Computed values

- Sn$_{4}$Pt$_{4}$Y$_{3}$ [Immm, #71]: DFT (r2SCAN) electrons per atom (filled shells, Y 4d) 2.0, band centre from the Fermi level (filled shells, Y 4d) -2.72 eV, electrons per atom (filled shells, Pt 5d) 9.1, band centre from the Fermi level (filled shells, Pt 5d) -3.43 eV, electrons per atom (filled shells, Sn 5s) 1.3, band centre from the Fermi level (filled shells, Sn 5s) -8.27 eV
- C$_{13}$H$_{15}$N$_{3}$O$_{2}$ [P$\bar{1}$, #2]: r2SCAN+rVV10 electrons per atom (filled shells, C 2p) 2.7, band centre from the valence band top (filled shells, C 2p) -5.41 eV, electrons per atom (filled shells, H 1s) 0.6, band centre from the valence band top (filled shells, H 1s) -6.03 eV, electrons per atom (filled shells, O 2p) 4.4, band centre from the valence band top (filled shells, O 2p) -4.70 eV
- Pd$_{3}$Y$_{4}$ [R$\bar{3}$m, #166]: DFT (r2SCAN) electrons per atom (filled shells, Y 4d) 2.0, band centre from the Fermi level (filled shells, Y 4d) -2.13 eV, electrons per atom (filled shells, Pd 4d) 9.3, band centre from the Fermi level (filled shells, Pd 4d) -3.60 eV
- BaPdCuGa2 [P4/nmm]: DFT (r2SCAN) electrons per atom (filled shells, Ga 4s) 1.4, band centre from the Fermi level (filled shells, Ga 4s) -6.09 eV, electrons per atom (filled shells, Ga 4p) 2.4, band centre from the Fermi level (filled shells, Ga 4p) -2.49 eV
- GaK$_{3}$Sb$_{2}$ [Ibam, #72]: r2SCAN+rVV10 electrons per atom (filled shells, K 3p) 6.0, band centre from the valence band top (filled shells, K 3p) -14.74 eV, electrons per atom (filled shells, Ga 4s) 1.2, band centre from the valence band top (filled shells, Ga 4s) -6.08 eV, electrons per atom (filled shells, Ga 4p) 2.1, electrons per atom (filled shells, Sb 5s) 1.6
- Sc$_{2}$Ce$_{2}$Si$_{2}$O [I4/mmm, #139]: DFT (r2SCAN) electrons per atom (filled shells, Si 3p) 3.2, band centre from the Fermi level (filled shells, Si 3p) -2.11 eV, electrons per atom (filled shells, O 2p) 4.9, band centre from the Fermi level (filled shells, O 2p) -6.29 eV
- Y$_{6}$AsO$_{12}$ [R$\bar{3}$, #148]: DFT (r2SCAN) electrons per atom (filled shells, O 2p) 4.9, band centre from the Fermi level (filled shells, O 2p) -1.77 eV
- Al$_{3}$MoNb$_{12}$ [Pmmm, #47]: DFT (r2SCAN) electrons per atom (filled shells, Nb 4d) 4.3, band centre from the Fermi level (filled shells, Nb 4d) -1.85 eV, electrons per atom (filled shells, Mo 4d) 5.2, band centre from the Fermi level (filled shells, Mo 4d) -1.96 eV, electrons per atom (filled shells, Al 3p) 2.2, band centre from the Fermi level (filled shells, Al 3p) -2.44 eV
- GaNiMnTi [F$\bar{4}$3m, #216]: DFT (r2SCAN) electrons per atom (filled shells, Ti 3d) 3.0, band centre from the Fermi level (filled shells, Ti 3d) -2.22 eV, electrons per atom (filled shells, Mn 3d) 5.8, band centre from the Fermi level (filled shells, Mn 3d) -2.51 eV, electrons per atom (filled shells, Ni 3d) 8.8, band centre from the Fermi level (filled shells, Ni 3d) -2.54 eV
- Mo$_{4}$ThCs$_{4}$O$_{16}$ [P2/c, #13]: DFT (r2SCAN) electrons per atom (filled shells, Mo 4d) 3.4, band centre from the valence band top (filled shells, Mo 4d) -3.30 eV, electrons per atom (filled shells, O 2p) 4.8, band centre from the valence band top (filled shells, O 2p) -1.66 eV
- Zn$_{6}$Zr$_{2}$Hf [P6/mmm, #191]: DFT (r2SCAN) electrons per atom (filled shells, Hf 5d) 3.7, band centre from the Fermi level (filled shells, Hf 5d) -1.92 eV, electrons per atom (filled shells, Zr 4d) 3.6, band centre from the Fermi level (filled shells, Zr 4d) -1.68 eV, electrons per atom (filled shells, Zn 3d) 9.9, band centre from the Fermi level (filled shells, Zn 3d) -7.22 eV
- La2PtGa5 [Cmcm]: DFT (r2SCAN) electrons per atom (filled shells, La 5d) 2.0, band centre from the Fermi level (filled shells, La 5d) -2.69 eV, electrons per atom (filled shells, La 4f) 0.2, band centre from the Fermi level (filled shells, La 4f) -1.73 eV, electrons per atom (filled shells, Pt 5d) 9.0, band centre from the Fermi level (filled shells, Pt 5d) -3.37 eV